GFN1-xTB (tight binding) gives ordered Sn0.125Si0.875 (space group P-43m) an average volume per atom of 23.0 Å³/atom.
PET-OMat-S (machine-learned potential) gives ordered Ge0.125Si0.875 (space group Pmm2) (at a pressure of 4 GPa) an average volume per atom of 19.9 Å³/atom.